First-principles data

Rb2AuBr4 (space group P4/mmm) was studied in vdW-DF3-opt1, where its atomic volume equals 35.2 Å³ per atom.

Mg2Zr2Cd (space group I4/mmm) was studied in DFT (PBEsol), where its atomic volume equals 21.3 Å³ per atom.